Simulation summary

Li₂(NH₂)Br (Pmmn, orthorhombic) by an optimally tuned hybrid (PBE-based, with a spin-orbit correction) -> calculated difference between the minimum direct gap and the fundamental gap with the optimally tuned hybrid functional 0.04 eV
GaAlO₃ (R-3, rhombohedral) by an optimally tuned hybrid (PBE-based, with a spin-orbit correction) -> calculated difference between the minimum direct gap and the fundamental gap with the optimally tuned hybrid functional 0.13 eV
CsGaSbBr7 (Cm) by an optimally tuned hybrid (PBE-based, with a spin-orbit correction) -> calculated difference between the minimum direct gap and the fundamental gap with the optimally tuned hybrid functional 0.44 eV
La3Cu3P4 (I-43d) by an optimally tuned hybrid (PBE-based, with a spin-orbit correction) -> calculated difference between the minimum direct gap and the fundamental gap with the optimally tuned hybrid functional 0.00 eV
CsHgCl₃ (P3₂21, trigonal) by an optimally tuned hybrid (PBE-based, with a spin-orbit correction) -> calculated difference between the minimum direct gap and the fundamental gap with the optimally tuned hybrid functional 0.48 eV
Rb₆ZnTe₄ (P6₃mc, hexagonal) by an optimally tuned hybrid (PBE-based, with a spin-orbit correction) -> calculated difference between the minimum direct gap and the fundamental gap with the optimally tuned hybrid functional 0.00 eV
VBO₄ (I-4, tetragonal) by an optimally tuned hybrid (PBE-based) -> calculated difference between the minimum direct gap and the fundamental gap with the optimally tuned hybrid functional 0.00 eV, tuned short-range Fock exchange fraction α 23.5 %, Wannier spread Ω of the orbital used for tuning 1.79 Å²
Li₄CdP₂ (Pmm2, orthorhombic) by an optimally tuned hybrid (PBE-based, with a spin-orbit correction) -> calculated difference between the minimum direct gap and the fundamental gap with the optimally tuned hybrid functional 0.13 eV
Tl3TaSe4 (I-43m) by an optimally tuned hybrid (PBE-based, with a spin-orbit correction) -> calculated difference between the minimum direct gap and the fundamental gap with the optimally tuned hybrid functional 0.11 eV
elpasolite Cs₂KScCl₆ by an optimally tuned hybrid (PBE-based, with a spin-orbit correction) -> calculated difference between the minimum direct gap and the fundamental gap with the optimally tuned hybrid functional 0.00 eV
cotunnite-type tin dichloride (Pnma, orthorhombic) by an optimally tuned hybrid (PBE-based, with a spin-orbit correction) -> calculated difference between the minimum direct gap and the fundamental gap with the optimally tuned hybrid functional 0.26 eV
wolframite-type scandium orthotantalate by an optimally tuned hybrid (PBE-based, with a spin-orbit correction) -> calculated difference between the minimum direct gap and the fundamental gap with the optimally tuned hybrid functional 0.00 eV
NaBi₂O₂Cl₃ (I4/mmm, tetragonal) by an optimally tuned hybrid (PBE-based, with a spin-orbit correction) -> calculated difference between the minimum direct gap and the fundamental gap with the optimally tuned hybrid functional 0.00 eV
chalcopyrite cadmium silicon diarsenide by an optimally tuned hybrid (PBE-based, with a spin-orbit correction) -> calculated difference between the minimum direct gap and the fundamental gap with the optimally tuned hybrid functional 0.00 eV
RbLiWO₄ (I-4, tetragonal) by an optimally tuned hybrid (PBE-based, with a spin-orbit correction) -> calculated difference between the minimum direct gap and the fundamental gap with the optimally tuned hybrid functional 0.00 eV
Ca(SCN)2 (Pm) by an optimally tuned hybrid (PBE-based) -> calculated difference between the minimum direct gap and the fundamental gap with the optimally tuned hybrid functional 0.34 eV, tuned short-range Fock exchange fraction α 43.1 %, Wannier spread Ω of the orbital used for tuning 3.14 Å²
Bi2O2S (Pnnm) by an optimally tuned hybrid (PBE-based, with a spin-orbit correction) -> calculated difference between the minimum direct gap and the fundamental gap with the optimally tuned hybrid functional 0.40 eV
TlGe₂IBr₄ (I4/mcm, tetragonal) by an optimally tuned hybrid (PBE-based, with a spin-orbit correction) -> calculated difference between the minimum direct gap and the fundamental gap with the optimally tuned hybrid functional 0.03 eV
Rb₂Hg₃Sn₂F₁₂ (C2/m, monoclinic) by an optimally tuned hybrid (PBE-based, with a spin-orbit correction) -> calculated difference between the minimum direct gap and the fundamental gap with the optimally tuned hybrid functional 0.05 eV
MgGa2S4 (I-4) by an optimally tuned hybrid (PBE-based, with a spin-orbit correction) -> calculated difference between the minimum direct gap and the fundamental gap with the optimally tuned hybrid functional 0.00 eV
Na2MgSnTe4 (I-42m) by an optimally tuned hybrid (PBE-based, with a spin-orbit correction) -> calculated difference between the minimum direct gap and the fundamental gap with the optimally tuned hybrid functional 0.20 eV
trifluorosilanol (C222₁, orthorhombic) by an optimally tuned hybrid (PBE-based) -> calculated difference between the minimum direct gap and the fundamental gap with the optimally tuned hybrid functional 0.00 eV, tuned short-range Fock exchange fraction α 40.5 %, Wannier spread Ω of the orbital used for tuning 0.69 Å²
SnSbTe₂Cl (R3m, rhombohedral) by an optimally tuned hybrid (PBE-based, with a spin-orbit correction) -> calculated difference between the minimum direct gap and the fundamental gap with the optimally tuned hybrid functional 0.00 eV
B8 baria by an optimally tuned hybrid (PBE-based, with a spin-orbit correction) -> calculated difference between the minimum direct gap and the fundamental gap with the optimally tuned hybrid functional 0.00 eV